Q: What does DFT-r2SCAN give for a vacant O site near the interface of SiO2 on the (001) surface of Si0.75Ge0.25 strained to Si (site in the amorphous SiO2 film, 0.4 Å off interface 1, CN = 2 (Si)) (remark: one site in one model; shallow levels aren't counted)?
A: The thermodynamically stable charge state for all Fermi levels in the Si0.75Ge0.25 gap is 0.00 e.

Task: estimate the DFT-HSE06 result for B on Si's site with added H near the interface of pseudomorphic Si0.75Ge0.25 on Si(001) (3.4 Å from interface 1 on the Si0.75Ge0.25 side) (remark: one site in one model; shallow levels aren't counted).
Answer: thermodynamically stable charge state for all Fermi levels in the Si0.75Ge0.25 gap 0.00 e